DFT results

[PBEsol (partly with r²SCAN force constants) + T-matrix and Boltzmann transport] cubic diindium trioxide, vanadium incorporated on the In sublattice, 1 × 10²⁰ cm⁻³ defects in the +2 charge state on C2 indium sites, excluding phonon scattering by free carriers (remark: the same calculation in r2SCAN missed its lab check on dopants that give free carriers; the defect's scattering is probably a little low): phononic thermal conductivity kph at 200 K = 16.7 W/m·K, phononic thermal conductivity kph at 400 K = 8.07 W/m·K, phononic thermal conductivity kph at 600 K = 5.58 W/m·K
[PBEsol (partly with r²SCAN force constants) + T-matrix and Boltzmann transport] c-elemental silicon, Ru(Si), neutral, defect concentration 1 × 10²⁰ cm⁻³ (remark: the same calculation in r2SCAN missed its lab check; from a small supercell, whose images affect the defect strongly): phononic thermal conductivity kph at 200 K = 96.3 W/m·K, phononic thermal conductivity kph at 400 K = 51.8 W/m·K, phononic thermal conductivity kph at 600 K = 36.1 W/m·K
[r²SCAN + T-matrix and Boltzmann transport] β-gallium sesquioxide [C2/m], vacancy on Ga's site, tetrahedrally coordinated Ga site, charge state -3, free-carrier scattering neglected, defect concentration 1 × 10²⁰ cm⁻³, directionally averaged (remark: this method missed its lab check on dopants that give free carriers; the defect's scattering is probably a little low; the change in the bonds probably reaches beyond the atoms calculated; a lower structure may have been missed; this charge state may not be the stable one): phononic thermal conductivity kph at 200 K = 19.6 W/m·K, phononic thermal conductivity kph at 400 K = 10.5 W/m·K, phononic thermal conductivity kph at 600 K = 7.32 W/m·K
[r²SCAN + T-matrix and Boltzmann transport] zinc-blende GeSi [F-43m], La on Ge's site, ordered model, charge -1, La relaxed off the site, like an interstitial beside a vacancy, no free-carrier scattering, 1e20 defects/cm³ (remark: this method missed its lab check on dopants that give free carriers; the real, disordered material conducts heat much less well; rough, as an atom is too loosely held to be harmonic): phononic thermal conductivity kph at 200 K = 27.8 W/m·K, phononic thermal conductivity kph at 400 K = 18.1 W/m·K, phononic thermal conductivity kph at 600 K = 14.6 W/m·K
[PBEsol (partly with r²SCAN force constants) + T-matrix and Boltzmann transport] germanium-I, As(i), defects of charge -1 at 1 × 10²⁰ cm⁻³, no scattering by free electrons or holes (remark: the same calculation in r2SCAN missed its lab check on dopants that give free carriers; from a small supercell, whose images affect the defect strongly; the host's gap nearly or wholly closes in this functional): phononic thermal conductivity kph at 200 K = 32.4 W/m·K, phononic thermal conductivity kph at 400 K = 19.2 W/m·K, phononic thermal conductivity kph at 600 K = 13.6 W/m·K
[r²SCAN + T-matrix and Boltzmann transport] zinc-blende carborundum, B(i), defects of charge +3 at 1 × 10²⁰ cm⁻³, no scattering by free electrons or holes (remark: this method missed its lab check on dopants that give free carriers; the defect's scattering is probably a little low; may not be converged in the phonon mesh): phononic thermal conductivity kph at 200 K = 600 W/m·K, phononic thermal conductivity kph at 400 K = 244 W/m·K, phononic thermal conductivity kph at 600 K = 159 W/m·K
[HSE06 (partly with r²SCAN force constants) + T-matrix and Boltzmann transport] zinc-blende aluminium arsenide [F-43m], H(i), defects of charge +1 at 1 × 10²⁰ cm⁻³, no scattering by free electrons or holes (remark: the same calculation in r2SCAN missed its lab check on dopants that give free carriers; the defect's scattering is probably a little low; rough, as an atom is too loosely held to be harmonic): phononic thermal conductivity kph at 200 K = 44.3 W/m·K, phononic thermal conductivity kph at 400 K = 27.6 W/m·K, phononic thermal conductivity kph at 600 K = 20.3 W/m·K
[HSE06 (partly with r²SCAN force constants) + T-matrix and Boltzmann transport] C [Fd-3m], V on C's site, charge -1, 2 unpaired electrons, no free-carrier scattering, 1e20 defects/cm³ (remark: the same calculation in r2SCAN missed its lab check on dopants that give free carriers; leaves out scattering by the defect's spin or reorientation; from a small supercell, whose images affect the defect strongly): phononic thermal conductivity kph at 200 K = 1010 W/m·K, phononic thermal conductivity kph at 400 K = 514 W/m·K, phononic thermal conductivity kph at 600 K = 445 W/m·K
[r²SCAN + T-matrix and Boltzmann transport] α-aluminum(III) oxide [R-3c], F(O), 1E20 defects/cm3 of charge -1, F shifted off its lattice site (interstitial-like, adjacent vacancy), no phonon scattering by carriers, direction-averaged (remark: this method missed its lab check on dopants that give free carriers; the defect's scattering is probably a little low): phononic thermal conductivity kph at 200 K = 39.6 W/m·K, phononic thermal conductivity kph at 400 K = 20.2 W/m·K, phononic thermal conductivity kph at 600 K = 14.2 W/m·K
[PBEsol (partly with r²SCAN force constants) + T-matrix and Boltzmann transport] wurtzite aluminium nitride, Pt(Al), charge state -3, off-center Pt, free-carrier scattering neglected, defect concentration 1×10²⁰ cm⁻³, directionally averaged (remark: the same calculation in r2SCAN missed its lab check on dopants that give free carriers; the defect's scattering is probably a little low): phononic thermal conductivity kph at 200 K = 80.3 W/m·K, phononic thermal conductivity kph at 400 K = 61.2 W/m·K, phononic thermal conductivity kph at 600 K = 49.1 W/m·K
[PBEsol (partly with r²SCAN force constants) + T-matrix and Boltzmann transport] wurtzite gallium mononitride [P63mc], Hf(Ga), direction-averaged, q = +1, n_def = 1e20 cm⁻³, carrier-phonon scattering not included (remark: the same calculation in r2SCAN missed its lab check on dopants that give free carriers; the defect's scattering is probably a little low; from a small supercell, whose images affect the defect strongly): phononic thermal conductivity kph at 200 K = 138 W/m·K, phononic thermal conductivity kph at 400 K = 81.3 W/m·K, phononic thermal conductivity kph at 600 K = 59.3 W/m·K
[r²SCAN + T-matrix and Boltzmann transport] B1 magnesium monoxide, C(O), 1×10^20 uncharged defects per cm³, each with 2 unpaired electrons (remark: this method missed its lab check; leaves out scattering by the defect's spin or reorientation; the change in the bonds probably reaches beyond the atoms calculated): phononic thermal conductivity kph at 200 K = 67.6 W/m·K, phononic thermal conductivity kph at 400 K = 33.7 W/m·K, phononic thermal conductivity kph at 600 K = 21.8 W/m·K